Calculated properties

r2SCAN+rVV10 predicts that initially bare Ni(111), after adsorbing 19.2 S per nm² (0.62 nm² cell) (remark: a rebuilt layer, which a real surface needn't reach; from a provisional projection; its electronic state is in doubt) has an average S–Ni ICOHP of added S bonded to 3 Ni of -2.98 eV and an ICOBI-derived mean bond order of S–Ni bonds formed by added S having 3 Ni in the first coordination shell of 0.48.

RPBE gives cluster of 4 Au atoms on Cu(111) (lowest-energy isomer identified, without surface reaction) (remark: the same calculation in r2SCAN+rVV10 missed its lab check; a larger cell may hold a lower, longer shape) an energy released per atom when isolated adatoms aggregate into the cluster (positive if exothermic) of 0.01 eV, a ΔE for detaching one adatom to infinite separation on the surface of -0.06 eV, an energy per atom relative to the bulk metal of 0.00 eV, a cluster binding energy per atom with respect to atoms in vacuum (> 0 if bound) of 2.46 eV and a ΔE of fission into supported clusters of size 2 and 2 of 0.13 eV.

rev-vdW-DF2 gives BH3* + Cl* → BH2* + HCl* on Rh(111) (remark: not checked against measurements) a ΔE of reaction with adsorbates at infinite separation of 1.40 eV.

LAK on r2SCAN geometries predicts that an In atom (bonded to 5 O; 3.98 Å from the defect) at an O vacancy holding two H (charge +2; as one H on metal and a hydroxyl; the missing O was bonded to 2 In, 1 Ga and 1 Zn; nearest metals Ga at 1.7 Å, In at 2.2 Å, Zn at 2.6 Å, In at 2.7 Å and Ga at 3.7 Å) in amorphous InGaZnO_x (In/Ga/Zn molar ratio 1/3/2) (remark: such values missed their lab check, which had only other elements; a learned potential made the glass) has a ¹¹⁵In quadrupolar coupling constant C_Q of -91 MHz.

transition-state theory on RPBE with r2SCAN+rVV10's prefactor predicts that a single Cu adatom on TiN(111), with a full layer of O in the places of the next N, and H on one O in three (remark: the same calculation in r2SCAN+rVV10 missed its lab check on barriers; the adatom is only metastable, as it can react with the surface; an idealized termination; only a scale, as the barrier is under 3 kT) has a rate constant k_hop(400 °C) per path, easiest direction of 6.6e+11 s⁻¹.

DFT (r2SCAN) predicts that interstitial H (H_i) in zircon (ZrSiO4) (defect charge of -1) has a mean QTAIM charge q(Si) of 2 atoms 1.6 Å from the centre of the defect of 3.15 e, a mean QTAIM charge q(O) of 2 atoms 2.0 Å from the centre of the defect of -1.44 e, a mean QTAIM charge q(O) of 4 atoms 2.2 Å from the centre of the defect of -1.46 e, a mean QTAIM charge q(Zr) of 2 atoms 2.8 Å from the centre of the defect of 2.74 e, a mean QTAIM charge q(O) of 2 atoms 3.3 Å from the centre of the defect of -1.45 e and a mean QTAIM charge q(O) of 3 atoms 3.5 Å from the centre of the defect of -1.49 e.

DFT (r2SCAN) gives the (110) surface of Mo (Im-3m) (15.6 Å slab, relaxed in the 1×1 cell, cut between atomic planes 2.23 Å apart, for the outermost Mo atom) an outward relaxation relative to the bulk-terminated position of -0.09 Å, a lateral atomic relaxation from the bulk-truncated position of 0.00 Å, a Bader charge of -0.06 e and a shortest Mo-Mo interatomic distance of 2.646 Å.

transition-state theory on rev-vdW-DF2//r2SCAN+rVV10 gives the reaction C6H4N3* + H* → benzotriazole at a full inhibitor layer of benzotriazole (bound by benzotriazole + OH* → C6H4N3* + H2O; 3.6 per nm²) on amorphous Al2O3 with 7.2 OH per nm² (1.11 nm² cell) (remark: r2SCAN+rVV10 missed its lab check on layers' densities and losses; one patch of a glass that a learned potential made; other bonds change too; the loss may only thin the layer; the slab has a lower form) a log10(net TOF / s⁻¹) at 150 °C, without competing reactions of 1.6, a log10(net TOF / s⁻¹) at 250 °C, without competing reactions of 4.7, a log10(net TOF / s⁻¹) at 350 °C, without competing reactions of 6.8 and a log10(net TOF / s⁻¹) at 450 °C, without competing reactions of 8.2.

LDA on PBEsol geometries gives randomly distributed Ti vacancies in titanium disilicide (TiSi2) (Fddd, #70) (concentration 19% on the titanium sublattice, 6.2 per 100 sites overall) a density of states at the Fermi level of 0.44 states/(eV atom).

r2SCAN with a full core hole predicts that an O atom (neighbours In at 2.07 Å (which has 5 O), Zn at 2.12 Å (4 O), In at 2.21 Å (6 O), In at 2.55 Å (5 O); 2.93 Å from the defect) at an O vacancy (charge +2; the missing O was bonded to 3 In; nearest metals In at 1.9 Å, In at 2.1 Å, In at 2.6 Å, Zn at 2.9 Å and Zn at 3.3 Å) in amorphous InZnO_x (In/Zn = 1/1) (broadened by 1 eV, energy scale aligned to the experimental peak of ZnO) (remark: such values missed their lab check; a learned potential made the glass) has an O K-edge XANES onset energy at σ = 0.25 Mb of 530.99 eV, a centroid energy of the O K-edge absorption spectrum between 528 and 548 eV of 537.86 eV, an energy position of peak 1 of 2 in the O K-edge X-ray absorption near-edge structure of 533.9 eV and an O K-edge XAS peak position (peak 2 of 2) of 536.6 eV.

r2SCAN+rVV10 gives the reaction Si-Si + HF → Si-F + H-Si of one molecule with one Si-Si bond in H12Si108 model of a-Si:H with 10% H (at one 2.36 Å bond picked as typical, with the attacked Si bonded to 4 Si, and the leaving Si to 4 Si at angles of 88°, 102° and 111° to the bond, with the molecule beside it, before it reacts) (remark: a learned potential made the glass) a net charge on the attacked Si by Bader partitioning of -0.23 e, a Bader charge on the leaving Si atom of 0.05 e, a Bader charge of the fluorine from the molecule of -0.82 e and a net Bader charge on the transferring H of 0.64 e.

DFT (r2SCAN) gives layered hexagonal (held flat) ZnO (clamped to the wurtzite phase's (0001) plane at +3% biaxial strain) (remark: not checked against measurements) a unit-cell edge length a of 3.333 Å and a c-axis lattice constant of 4.643 Å.